First-principles data

SrCu3Si4O12 (Im-3) was studied in HSE06, where its net spin moment equals 0.15 μB/atom.